DFT results

Q: What does HSE give for an N atom (bonded to 1 H at 1.01 Å and 3 Ga at 1.95 to 1.96 Å; bonded to the added H; 3.5 Å into the GaN from the interface at the N face (000-1) of GaN) at interstitial H (charge +1; 2.5 Å into the GaN from the interface at the N face (000-1) of GaN) in a stack of SiO2 on polar-face GaN (remark: one small model of the interface)?
A: The q_IAO(N) in the ground state is -0.80 e.

Q: What does HSE give for an N atom (bonded to 3 Ga at 1.87 to 1.88 Å; 3.6 Å from the defect's centre; 0.8 Å into the Al0.25Ga0.75N from the interface at the N face (000-1) of Al0.25Ga0.75N) at a Si dangling bond (backed by three N) (charge 0; spin moment 1 μB; 1.0 Å into the amorphous Si3N4 from the interface at the N face (000-1) of Al0.25Ga0.75N) in a stack of Si3N4 on polar-face Al0.25Ga0.75N (remark: one small model of the interface)?
A: The q_IAO(N) in the ground state is -0.92 e.

Task: estimate the HSE result for an N atom (bonded to 3 Si at 1.81 to 1.83 Å; 4.4 Å from the defect's centre; 2.0 Å into the amorphous Si3N4 from the interface at the N face (000-1) of GaN) at an N vacancy (charge +1; 5.5 Å into the amorphous Si3N4 from the interface at the Ga face (0001) of GaN) in a stack of Si3N4 on polar-face GaN (remark: one small model of the interface).
Answer: q_IAO(N) in the ground state -1.10 e

Q: What does HSE give for an N atom (bonded to 2 Si at 1.63 to 1.64 Å with an angle of 144°; 2.7 Å into the amorphous Si3N4 from the interface) in a stack of (111)Si/Si3N4 structure (remark: one small model of the interface)?
A: The q_IAO(N) in the ground state is -1.18 e.

Q: What does HSE give for an N atom (bonded to 3 Si at 1.71 to 1.78 Å; 1.8 Å from the defect's centre; 0.6 Å into the amorphous Si3N4 from the interface) at a Si dangling bond (backed by three N) (charge 0; spin moment 1 μB; 2.3 Å into the amorphous Si3N4 from the interface) in a stack of atomistic model 2 of a layer of SiO2 on top of Si3N4 (remark: one small model of the interface)?
A: The q_IAO(N) in the ground state is -1.12 e.

Task: estimate the HSE result for an N atom (bonded to 2 Al at 1.91 Å and 2 Ga at 1.97 Å; 1.0 Å into the Al0.5Ga0.5N from the interface at the Ga face (0001) of GaN) in a stack of pseudomorphic Al0.5Ga0.5N on GaN(0001) (remark: one small model of the interface; the alloy is an ordered stand-in).
Answer: q_IAO(N) in the ground state -0.96 e

Task: estimate the HSE result for an N atom (bonded to 3 Si at 1.75 to 1.78 Å; 3.4 Å from the defect's centre; 2.1 Å into the amorphous SiO2 from the interface) at a Si dangling bond (backed by three Si, a centre of the Pb family) (charge 0; spin moment 1 μB; 1.0 Å into the Si from the interface) in a stack of nitrided SiO2 on Si(001) (remark: one small model of the interface).
Answer: q_IAO(N) in the ground state -1.10 e

Task: estimate the HSE result for an N atom (bonded to 1 H at 1.02 Å, 1 Al at 1.91 Å and 2 Ga at 1.96 to 1.97 Å; 1.1 Å into the Al0.25Ga0.75N from the interface at the N face (000-1) of Al0.25Ga0.75N) in a stack of Al2O3 film on the Al0.25Ga0.75N(0001) substrate (remark: one small model of the interface; the glass has partly ordered).
Answer: q_IAO(N) in the ground state -0.87 e